DFT results

GGA-PBEsol run on zinc-blende magnesium monosulfide finished: energy relative to the P42/mnm phase = -19.83 meV atom⁻¹